First-principles data

compound, space group, functional, result
KUTiTe5, Pmma, r2SCAN+rVV10, DOS at EF 0.30 per eV per atom
ScMn6In6, "Immm, no. 71", r2SCAN meta-GGA, orbital-resolved DOS at EF for Sc 3d (eV⁻¹ per Sc atom) 1.15; orbital-resolved DOS at EF for Mn 3d (eV⁻¹ per Mn atom) 0.50; orbital-resolved DOS at EF for In 5s (eV⁻¹ per In atom) 0.049; orbital-resolved DOS at EF for In 5p (eV⁻¹ per In atom) 0.29